Computed values

When bis(ethylcyclopentadienyl)ruthenium adsorbed on a full inhibitor layer of 1,2,4-triazole (bound by triazole + OH* → C2H2N3* + H2O; 3.4 per nm²) on amorphous SiO2 with 4.1 OH per nm² (1.45 nm² cell) is calculated with rev-vdW-DF2//r²SCAN+rVV10 (remark: not checked against measurements; one patch of a glass that a learned potential made; the slab has a lower form), the adsorption energy for molecular (undissociated) adsorption, negative if favourable is -0.71 eV.

We ran r²SCAN-D4//ωB97X-D3(BJ) on the gas-phase dissociation Ru(dmbd)(CO) → Ru(CO) + dmbd (dmbd: 2,3-dimethylbutadiene) (remark: not checked against measurements) and found that its bond dissociation energy D_0 is 2.75 eV.

We ran rev-vdW-DF2 on an antiparallel bilayer of CdI2-type ZnCl2 on H-MoTe2 midway between AbA BaC and AbA CbA stacking (sites lettered from the bottom, anions in capitals, strained to a common lattice) (remark: not checked against measurements) and found that its out-of-plane potential difference (top minus bottom, in vacuum) is 116.0 mV.

When RuO4 adsorbed on a full inhibitor layer of CF3COOH (bound by CF3COOH → C2O2F3* + ½ H2; 6.1 per nm²) on Cu(111) (clean surface) (1.48 nm² surface unit cell, gas-phase pressure of 10 Pa) is calculated with transition-state theory on optB88-vdW//r²SCAN+rVV10 (remark: not checked against measurements; it binds more strongly between the inhibitors; rates may be too high at low temperature; with estimated vibrations), the log₁₀ of the equilibrium fractional surface coverage of the undissociated molecule at 250 °C, reactions excluded is -9.0.

We ran RPBE//rev-vdW-DF2 on the reaction Al(CH3)2Cl2* → Al(CH3)Cl2* + CH3* on Al-terminated RuAl(100) and found that its E_a from the adsorbed reactant is 0.23 eV.

When an O atom (neighbours In at 2.05 Å (which has 4 O), Zn at 2.12 Å (4 O), Zn at 2.14 Å (5 O), Zn at 2.19 Å (5 O); 2.74 Å from the defect) at an O vacancy (charge 0; the missing O was bonded to 1 In and 3 Zn; nearest metals In at 1.7 Å, Zn at 1.8 Å, Zn at 1.9 Å, Zn at 2.3 Å and Zn at 3.4 Å) in amorphous InZnO_x (In/Zn = 1/3) (1 eV broadening applied, energy calibrant: measured ZnO peak) is calculated with r²SCAN with half a core hole (remark: such values missed their lab check; a learned potential made the glass), the onset energy of the oxygen K-edge NEXAFS spectrum at the 0.25 Mb level is 530.61 eV, the centroid energy of the O K-edge absorption spectrum between 528 and 548 eV is 537.94 eV, the location of the 1st of 2 maxima in the O K-edge absorption cross-section is 534.9 eV and the O K-edge absorption peak energy (2nd of 2 peaks) is 536.6 eV.

When the etch step Cl2(g) → Cl (held as an anion, near the surface but with no covalent bond to it) + Cl (on 1 S) (Cl2 breaking its Cl-Cl bond) on monolayer WS2 (1.39 nm² cell) is calculated with rev-vdW-DF2//r²SCAN+rVV10 (remark: not checked against measurements), the adsorption energy E_ads prior to reaction, with negative values for exothermic adsorption is -0.26 eV and the reaction energy relative to the separated reactants is 1.06 eV.

We ran rev-vdW-DF2 on acac adsorbed on Al/Sc-terminated Al3Sc(111) (acac: acetylacetonate) and found that its shortest O–Al bond length between adsorbate and surface is 1.95 Å, its shortest O–Sc bond length between adsorbate and surface is 2.17 Å, its maximum C-C bond length within the adsorbate is 1.49 Å and its intramolecular C–O bond length of the adsorbed species is 1.33 Å.